Computed values

r²SCAN predicts that orthorhombic La2CuInSe5 (space group Pnma) has a bulk over shear modulus of 2.25, a longitudinal sound speed of 4.14 km/s, a transverse sound speed of 2.19 km/s, a mean sound speed of 2.44 km/s, a Debye temperature of 250 K and a minimum lattice thermal conductivity of 0.56 W/(m K).

r2SCAN+rVV10 gives HfZrS4 (space group C2/m) a bulk over shear modulus of 1.82, a longitudinal sound speed of 3.66 km/s, a transverse sound speed of 2.06 km/s, a mean sound speed of 2.30 km/s, a Debye temperature of 240 K and a minimum lattice thermal conductivity of 0.53 W/(m K).

r²SCAN predicts that Y2Au3Ge (space group Pmm2) (remark: metallic, and in good metals electrons carry most of the heat) has a bulk over shear modulus of 2.70, a longitudinal sound speed of 3.72 km/s, a transverse sound speed of 1.85 km/s, a mean sound speed of 2.08 km/s, a Debye temperature of 224 K and a minimum lattice thermal conductivity of 0.54 W/(m K).

r²SCAN predicts that monoclinic Y2SiS5 (space group P2_1/c) has a bulk over shear modulus of 2.15, a longitudinal sound speed of 5.58 km/s, a transverse sound speed of 2.99 km/s, a mean sound speed of 3.34 km/s, a Debye temperature of 360 K and a minimum lattice thermal conductivity of 0.84 W/(m K).